First-principles data

Ni<sub>3</sub>PdGe<sub>2</sub> (P4mm)
functional: HSE06 hybrid DFT
density of states within about 0.2 eV of the Fermi energy: 0.136 states/eV per atom

CuMgO2 (Cmme, orthorhombic)
functional: PBEsol+U
density of states within about 0.2 eV of the Fermi energy: 0.248 states/eV per atom

Al<sub>2</sub>Co<sub>3</sub>Ge (Cmmm), cell parameters taken from Co<sub>3</sub>Ga<sub>2</sub>Ge
functional: HSE06 hybrid DFT
density of states within about 0.2 eV of the Fermi energy: 0.263 states/eV per atom
spin polarization P close to the Fermi level: 2.42 %
largest local magnetic moment (spin contribution): 0.996 Bohr magnetons

Ga<sub>2</sub>In<sub>2</sub>N<sub>3</sub>As (Pmm2), cell parameters taken from In<sub>2</sub>Al<sub>2</sub>N<sub>3</sub>As
functional: BEEF-vdW
density of states within about 0.2 eV of the Fermi energy: 0.113 states/eV per atom

InSr<sub>3</sub>O (Pm-3m), (001) plane strained biaxially by +2%
functional: HSE06 hybrid DFT
density of states within about 0.2 eV of the Fermi energy: 0.593 states/eV per atom
strain-induced change in total energy: 0.817 meV atom⁻¹
avg. in-plane stress (+ = tension): 0.245 GPa

NiRhAl2 (P3m1)
functional: optB88-vdW
density of states within about 0.2 eV of the Fermi energy: 0.604 states/eV per atom
mean Fermi velocity ⟨v<sub>F</sub>⟩: 3.994 10⁵ m/s

Cu2Si (P-62m)
functional: vdW-DF-cx
density of states within about 0.2 eV of the Fermi energy: 0.236 states/eV per atom

Rh4CuAl5 (P-6m2), on the lattice of Ag4CuAl5
functional: DFT (PBEsol)
density of states within about 0.2 eV of the Fermi energy: 0.649 states/eV per atom

Au2 Cd1 Sc1 (No. 225), with the lattice vectors of CeAu2Cd
functional: v2-sregTM
density of states within about 0.2 eV of the Fermi energy: 0.620 states/eV per atom
mean Fermi velocity ⟨v<sub>F</sub>⟩: 6.202 10⁵ m/s

MgRuSn (Pmmm), on the lattice of MgRuGa
functional: HSE06 hybrid DFT
density of states within about 0.2 eV of the Fermi energy: 0.315 states/eV per atom
mean Fermi velocity ⟨v<sub>F</sub>⟩: 9.092 10⁵ m/s

strontium monosilicide (R-3m)
functional: optB88-vdW
density of states within about 0.2 eV of the Fermi energy: 0.613 states/eV per atom
mean Fermi velocity ⟨v<sub>F</sub>⟩: 4.084 10⁵ m/s

C11b AlCr<sub>2</sub>, ε<sub>biax</sub> = +1.6% in the (110) plane, all other strains zero
functional: HSE06 hybrid DFT
density of states within about 0.2 eV of the Fermi energy: 0.459 states/eV per atom
mean Fermi velocity ⟨v<sub>F</sub>⟩: 4.971 10⁵ m/s
strain-induced change in total energy: 9.240 meV atom⁻¹
avg. in-plane stress (+ = tension): 7.277 GPa

AlGaHf (P4/nmm)
functional: HSE06 hybrid DFT
density of states within about 0.2 eV of the Fermi energy: 0.334 states/eV per atom

MgSc2Ir (P4/mmm), on the lattice of MgSc2Ni
functional: SCAN+rVV10
density of states within about 0.2 eV of the Fermi energy: 0.648 states/eV per atom

MoCoN<sub>2</sub> (P6<sub>3</sub>/mmc), cell parameters taken from CdMoN<sub>2</sub>
functional: optB88-vdW+SOC
density of states within about 0.2 eV of the Fermi energy: 0.639 states/eV per atom
largest local magnetic moment (spin contribution): 2.360 Bohr magnetons
magnitude of the largest atomic orbital magnetic moment: 0.147 Bohr magnetons

Zr<sub>3</sub>ScN (Pm-3m)
functional: DFT (PBEsol)
density of states within about 0.2 eV of the Fermi energy: 0.940 states/eV per atom
ħω_p (directional average): 3.721 eV
directionally averaged resistivity–mean free path product: 12.20 10⁻¹⁶ Ω m²

PdNb<sub>4</sub> (C2/m)
functional: mBEEF
density of states within about 0.2 eV of the Fermi energy: 0.834 states/eV per atom

NiCoIn<sub>2</sub>Sb<sub>2</sub> (R3m), (10-10) plane strained biaxially by -0.5%
functional: r2SCAN meta-GGA
density of states within about 0.2 eV of the Fermi energy: 0.297 states/eV per atom
strain-induced change in total energy: 0.492 meV atom⁻¹
avg. in-plane stress (+ = tension): -0.805 GPa

Ba2GaAl (R3m), +3% biaxial strain in the (0001) plane
functional: r2SCAN meta-GGA
density of states within about 0.2 eV of the Fermi energy: 0.495 states/eV per atom
strain-induced change in total energy: 14.65 meV atom⁻¹
avg. in-plane stress (+ = tension): 1.795 GPa

ω-niobium metal
functional: HSE06 hybrid DFT
density of states within about 0.2 eV of the Fermi energy: 0.872 states/eV per atom
mean Fermi velocity ⟨v<sub>F</sub>⟩: 4.997 10⁵ m/s

SnCu<sub>3</sub>Ca<sub>2</sub> (R-3m), cell parameters taken from Ca<sub>2</sub>Pt<sub>3</sub>Sn
functional: HISS+SOC
density of states within about 0.2 eV of the Fermi energy: 0.367 states/eV per atom

PdTiGeSi (Pmn2<sub>1</sub>)
functional: HSE12
density of states within about 0.2 eV of the Fermi energy: 0.312 states/eV per atom

AlIn<sub>4</sub>N<sub>2</sub>As<sub>3</sub> (R3m)
functional: r2SCAN meta-GGA
density of states within about 0.2 eV of the Fermi energy: 0.115 states/eV per atom

Ga<sub>2</sub>ZnPd<sub>4</sub>Sc (P4/mmm)
functional: DFT (PBEsol)
density of states within about 0.2 eV of the Fermi energy: 0.496 states/eV per atom
polycrystalline shear modulus in the Voigt-Reuss-Hill approximation: 36.66 GPa
polycrystalline Young's modulus (Hill): 101.9 GPa
elastic tensor component C<sub>11</sub>: 232.6 GPa
elastic tensor component C<sub>12</sub>: 87.99 GPa
elastic tensor component C<sub>13</sub>: 146.0 GPa